Computed values

Within WC, Ti$_{6}$CBi$_{2}$ (space group I4/mmm) (remark: doubtful: it includes the strain energy of another functional's geometry) is found to have a heat of formation of -0.32 eV per atom.

Within r²SCAN, a Pb atom occupying an In lattice site (PbIn) in Ag$_{3}$In (space group P6$_{3}$/mmc) (1 in 6) is found to have an a-axis lattice constant of 5.977 Å, a unit cell dimension c of 4.816 Å, an avg. dopant–NN distance (12 neighbors) of 3.031 Å and a relative change in mean atomic volume of 1.592 %.

Within HSE12s, Y2ZnIn (space group Fm-3m) is found to have a N(E) within ~0.4 eV of E$_{F}$ of 0.547 states/eV per atom.

The (100) facet of SnSe$_{3}$ (space group P2$_{1}$/m) (5.6 Å film) was studied in PET-MAD-S 1.6 (machine-learned potential), where its specific surface energy equals 0.10 J/m2.

Within GGA-PBEsol, Sc$_{2}$Te$_{3}$ (scandium(III) telluride) (space group R$\bar{3}$) is found to have a heat of formation of -1.23 eV per atom.

MgNb$_{2}$Ir$_{2}$ (space group P4/mbm) was studied in PET-OMat-S (machine-learned potential) (remark: without LO-TO splitting), where its maximum zone-center phonon frequency (no LO-TO splitting) equals 245 1/cm.

Mn$_{4}$Co$_{3}$Ni (space group P4/mmm) was studied in MEAM (force field), where its lowest Γ-point phonon frequency excluding acoustic modes (imaginary reported as negative) equals 97.77 1/cm.

MgZn$_{3}$In$_{4}$As$_{4}$Se$_{4}$ (space group R3m) was studied in GGA-PBEsol, where its atomic volume equals 26.0 A^3/atom.